{"compound": "Zr3GeO8", "space_group": "I-42m", "system": "interstitial H", "method": "DD-RSH-CAM", "E(1+/1-) - E_VBM [eV]": 5.02, "E_CBM - E(1+/1-) [eV]": 1.72}
{"compound": "Ca2(Se2O5)(SeO3)", "space_group": "P-1", "system": "Li on Ca's site, site 2i at 0.21 0.34 0.04, in the growth that favours it most", "method": "r2SCAN with HSE06 band edges", "defect formation energy of the +1 charge state for E_F at the valence band edge [eV]": 1.02, "defect formation energy of the 0 charge state for E_F at the valence band edge [eV]": 1.41, "defect formation energy of the -1 charge state for E_F at the valence band edge [eV]": 2.85}
{"compound": "tetragonal double perovskite Sr₂ZnWO₆", "system": "(112)-oriented surface, terminated by 2 O, with O beneath", "method": "r2SCAN meta-GGA", "occupied surface-state level above the bulk VBM [eV]": 0.37, "tensile surface stress τ averaged over in-plane directions [N/m]": 0.4}
{"compound": "Na3BP2", "space_group": "P21/c", "system": "Ni on Na's site, site 4e at 0.26 0.71 0.18", "method": "HSE06 hybrid DFT", "E(1+/0) - E_VBM [eV]": 0.67, "E_CBM - E(1+/0) [eV]": 1.94, "E(0/1-) - E_VBM [eV]": 2.24, "E_CBM - E(0/1-) [eV]": 0.37}
{"compound": "hexagonal WN", "space_group": "P6̄m2, #187", "system": "Sn at infinite dilution", "method": "r2SCAN meta-GGA", "remark": "it replaces W", "solution energy at the solubility limit [eV]": 2.40, "ΔV on adding the solute [Å³ per solute atom]": 9.3}
{"compound": "orthorhombic Co₅B₁₆", "space_group": "Pmma, #51", "system": "(100)-oriented surface, terminated by 2 B, with B beneath and, on the other side, B-terminated, with Co beneath", "method": "r2SCAN meta-GGA", "mean E_surf [J m-2]": 2.33, "isotropic part of the mean tensile surface stress [N/m]": 1.3}
{"compound": "breithauptite (NiSb)", "system": "(101̄1)-oriented surface, terminated by half a layer of Ni, with Sb beneath", "method": "r2SCAN meta-GGA", "shift of the outer Ni atoms toward the vacuum, relative to the slab midplane [Å]": -0.49}
{"compound": "monoclinic YSc₃O₆", "space_group": "P2₁/m, #11", "method": "r2SCAN meta-GGA", "calculated minimum direct energy gap [eV]": 3.19}
{"compound": "tetragonal AgCd₂InSe₄", "space_group": "I4̄2m, #121", "system": "vacant Cd site, at the allowed chemical potentials that minimize its formation energy", "method": "r2SCAN+rVV10 with HSE06 band edges", "remark": "further charges may be stable", "formation energy ΔE_f with the Fermi level at the center of the bandgap [eV]": 1.48}
{"compound": "hexagonal BaGeSi₃O₉", "space_group": "P6̄c2, #188", "system": "vacant O site, 6k site at (0.41, 0.26, 0.25)", "method": "r2SCAN with HSE06 band edges", "remark": "further charges may be stable", "E(2+/1+) - E_VBM [eV]": 2.53, "E_CBM - E(2+/1+) [eV]": 3.47, "E(1+/0) - E_VBM [eV]": 2.54, "E_CBM - E(1+/0) [eV]": 3.45}
{"compound": "tetragonal TaW₇", "space_group": "P4/mmm, #123", "system": "Si at infinite dilution", "method": "r2SCAN meta-GGA", "remark": "it replaces W", "solution energy at the solubility limit [eV]": 1.50, "ΔV on adding the solute [Å³ per solute atom]": -3.2}
{"compound": "monoclinic Cu₂ZnSiTe₂S₂", "space_group": "C2, #5", "system": "P substitutional on Si", "method": "HSE06 hybrid DFT", "E(1+/0) - E_VBM [eV]": 0.99, "E_CBM - E(1+/0) [eV]": 0.79, "E(0/1-) - E_VBM [eV]": 1.11, "E_CBM - E(0/1-) [eV]": 0.67}
{"compound": "Ga3AlN4", "space_group": "P-43m", "system": "Ho on Ga's site", "method": "r2SCAN with HSE06 band edges", "spectral width of the emission at T = 300 K (e⁻ capture, initial q = +1) [eV]": 0.46}
{"compound": "La2GeI2", "space_group": "R-3m", "system": "N on Ge's site", "method": "r2SCAN+rVV10 with HSE06 band edges", "E(1+/0) - E_VBM [eV]": 0.69, "E_CBM - E(1+/0) [eV]": 0.02}
{"compound": "tetragonal AgCuZnSnSe₄", "space_group": "I4̄, #82", "system": "Cu on the Zn site, at the allowed chemical potentials that minimize its formation energy", "method": "r2SCAN+rVV10 with HSE06 band edges", "defect formation energy of the 0 charge state for E_F at the valence band edge [eV]": 0.50, "defect formation energy of the -1 charge state for E_F at the valence band edge [eV]": 0.65}
{"compound": "orthorhombic Cs₂MnBr₄", "space_group": "Pnma, #62", "system": "(001)-oriented surface, Cs-terminated, with 2 Br beneath, from the bulk band edges", "method": "HSE06 hybrid DFT", "CBM depth below vacuum [eV]": 1.41}